At the HSE06 level, the (010) surface of Zr3C2O (C2/m) (9.8 Å film) shows a density of states within about 0.2 eV of the Fermi level of 0.295 states/eV per atom. At the r2SCAN level, Cs2LiIrBr6(11-20) (P-3m1) (7.4 Å film) shows an electron affinity of 3.24 eV. According to LDA, Ca2Pd6Ga(001) (C2/m) (11.7 Å film) has a density of states within about 0.2 eV of the Fermi level of 0.381 states/eV per atom. At the rVV10 level, a neutral Se vacancy (site 4 of 4) in SnPt3S4Se4 (Cm) (36-atom cell, from the pure elements) shows a formation energy of 2.09 eV. According to PBEsol, substitutional Ge on the P site (site 2 of 2) in Ga5AlP2As4 (P3m1) (1 in 8) (remark: doubtful) has a net spin moment of the cell of 0.401 μB and a largest spin moment on one atom of 0.046 μB. At the HSE06@PBE level, YGe2TaO8 (I-4m2) shows a calculated band gap of 5.70 eV. According to HSE06, Pb3Zn2S2Te3(010) (Cm) (8.2 Å film) has an electron affinity of 3.67 eV. According to PBEsol, La3Ti2N6 (I4/mmm) has a density of states within about 0.4 eV of the Fermi level of 0.323 states/eV per atom, a shear modulus (Hill average) of 76.89 GPa, a Young's modulus (Hill average) of 199.9 GPa, an elastic constant C11 of 273.2 GPa, an elastic constant C12 of 131.6 GPa and an elastic constant C13 of 102.7 GPa.